First-principles data

formula & system & functional & remark & log10 of an upper bound on the reaction probability per collision (100 °C, high-pressure limit) & log10 of an upper bound on the reaction probability per collision (200 °C, high-pressure limit) & log10 of an upper bound on the reaction probability per collision (300 °C, high-pressure limit) & log10 of an upper bound on the reaction probability per collision (400 °C, high-pressure limit) \\
\hline
reaction of RhCl3 with CH3CH2OH to form Rh(CH3CH2O)Cl2 and HCl in the gas phase & - & collision-limit rate theory on ωB97M-V//ωB97X-D3(BJ) & this method missed its lab check on rates; no saddle was found, and the real rate may be far lower; a ground state's spin is unsure & -2.7 & -2.3 & -2.1 & -2.0 \\
the gas-phase protolysis Ni(tmeda)ClF + HF → Ni(tmeda)F2 + HCl & tmeda: tetramethylethylenediamine & collision-limit rate theory on ωB97M-V//ωB97X-D3(BJ) & this method missed its lab check on rates; no saddle was found, and the real rate may be far lower & -8.1 & -6.4 & -5.3 & -4.5 \\